First-principles data

Ti4MnRh3 (space group P4/mmm), Ru substituting for Rh (next to 1 Mn, 5 Rh and 8 Ti), 1 in 12; r2SCAN+SOC (remark: doubtful: the cells may differ in a second way, such as a distortion that only some of them made, so their differences needn't come from the stated change); DOS near EF (about ±0.4 eV): 0.852 states/eV per atom
Ta2AuAl (space group #99), (1 1 0)-oriented surface, 4.0 Å thick film; HSE06 hybrid DFT; DOS near EF (about ±0.2 eV): 0.673 states/eV per atom